First-principles data

- surface reaction TiF4* → TiF3* + F* on the silicon-terminated (111) face of C54-phase TiSi2 at an initial N(CH3)2 coverage of 3.7 per nm², 1.36 nm² surface supercell: rev-vdW-DF2 (remark: the saddle has no imaginary mode on a rigid slab; the surface itself rearranges; the layer rearranges into a higher form than its reference, and a lower one may exist) length of the breaking Ti-F bond in the transition state 3.04 Å, net adsorbate charge at the transition state from Bader analysis -0.83 e, zero-point energy correction to the forward activation energy 0.01 eV